Computed values

gas-phase HCl activation by NiCl2 through oxidative addition to yield NiHCl3
functional: ωB97X-D3(BJ)
remark: a species has a lower, rearranged form
r(Cl···H) in the product (cleaved bond): 2.16 Å
MBO(Cl···H) for the cleaved bond in the product: 0.12
Ni-Cl distance in the product (new bond): 2.07 Å
Ni–Cl Mayer bond order in the product (new bond): 1.03
Ni-H distance in the product (new bond): 1.42 Å
Ni–H Mayer bond order in the product (new bond): 0.78

gas-phase oxidative addition Rh(acac)(cod) + HCl → RhH(acac)(cod)Cl, acac: acetylacetonate, cod: 1,5-cyclooctadiene
functional: ωB97X-D3(BJ)
remark: a species has a lower, rearranged form
r(Cl···H) in the product (cleaved bond): 2.62 Å
MBO(Cl···H) for the cleaved bond in the product: 0.00
Rh-Cl distance in the product (new bond): 2.32 Å
Rh–Cl Mayer bond order in the product (new bond): 0.88
Rh-H distance in the product (new bond): 1.51 Å
Rh–H Mayer bond order in the product (new bond): 0.85